SnNb2O6 (space group C2/c) | hybrid DFT (HSE06) | theoretical E$_g$^dir: 2.57 eV
ZnBe$_2$S$_3$ (space group Fdd2, no. 43) | a fit to the RPA's screening (on r2SCAN's bands) | screening parameter: 1.31 Å⁻¹